Computed values

Compound & Space group & Case & Method & Remark & Result \\
\hline
TaV2Fe3 & P4/mmm & neutral Vac_V center, simulation box of 24 atoms & r²SCAN-L & doubtful & electronic density of states near the Fermi level (within about 0.4 eV) 0.839 states/eV per atom \\
AuSb2S2 & P-1 & Cd_Au center, 1 in every 6 substituted & rVV10 & - & electronic density of states near the Fermi level (within about 0.4 eV) 0.256 states/eV per atom \\
CsCl-type VRu & - & - & DFT (LDA) & - & electronic density of states near the Fermi level (within about 0.4 eV) 1.580 states/eV per atom \\
CoCuAl2 & Fm-3m & Li_Cu center, 1 in every 8 substituted & BEEF-vdW & - & electronic density of states near the Fermi level (within about 0.4 eV) 0.535 states/eV per atom \\
Au4Cu5 & I4/mmm & - & DFT (PBEsol) & - & electronic density of states near the Fermi level (within about 0.4 eV) 0.279 states/eV per atom \\
Y4Ag3Zn & P4/mmm & Ga_Zn center, 1 in every 4 substituted & DFT (PBEsol) & - & electronic density of states near the Fermi level (within about 0.4 eV) 0.843 states/eV per atom \\
CaCrNiAs2 & I-4m2 & W_Cr center, 1 in every 5 substituted & optB88-vdW & - & electronic density of states near the Fermi level (within about 0.4 eV) 0.584 states/eV per atom; spin polarization ratio near the Fermi energy 22.81 %; net spin magnetisation per cell 9.398 Bohr magnetons; max. atomic spin moment ms 2.424 Bohr magnetons \\
ordered SnMoS3.5Te0.5 & Cm & - & r²SCAN+SOC & - & electronic density of states near the Fermi level (within about 0.4 eV) 0.381 states/eV per atom \\
Pd14CuBi & Amm2 & neutral Pd vacancy (site 5 of 7), 32-atom cell & DFT (LDA) & - & electronic density of states near the Fermi level (within about 0.4 eV) 1.357 states/eV per atom \\
Fe7Ni & P4/mmm & - & DFT (PBEsol) & doubtful & electronic density of states near the Fermi level (within about 0.4 eV) 1.323 states/eV per atom; spin polarization ratio near the Fermi energy 9.07 %; max. atomic spin moment ms 1.777 Bohr magnetons \\
Sc8BiSb5 & I-4 & Pb_Sb center (site 1 of 2), 1 in every 10 substituted & DFT (r2SCAN) & - & electronic density of states near the Fermi level (within about 0.4 eV) 0.938 states/eV per atom \\
YCo9Si2 & I41/amd & - & DFT (r2SCAN) & - & electronic density of states near the Fermi level (within about 0.4 eV) 0.849 states/eV per atom; spin polarization ratio near the Fermi energy -49.58 %; max. atomic spin moment ms 1.585 Bohr magnetons \\
ZrCo3Si2 & P6/mmm & Sn substituting for Si, 1 in 12 & DFT (r2SCAN) & - & electronic density of states near the Fermi level (within about 0.4 eV) 0.572 states/eV per atom \\
NbMoS2Se2 & P-6m2 & neutral V_Mo center, simulation box of 24 atoms & rev-vdW-DF2 & - & electronic density of states near the Fermi level (within about 0.4 eV) 0.701 states/eV per atom \\
LiLaRhSi2 & F222 & - & DFT (PBEsol) & doubtful: it relaxed to a cell whose proportions differ from the given one's by over 8% & electronic density of states near the Fermi level (within about 0.4 eV) 0.594 states/eV per atom; GH 53.13 GPa; VRH-averaged elastic modulus E 137.1 GPa; Poisson's ratio νH in the Hill approximation 0.290; longitudinal sound velocity vl (polycrystalline) 5.549 km/s; S-wave velocity of the polycrystalline material 3.018 km/s \\
RuNi3Al4 & Cmmm & - & rev-vdW-DF2 & - & electronic density of states near the Fermi level (within about 0.4 eV) 0.464 states/eV per atom \\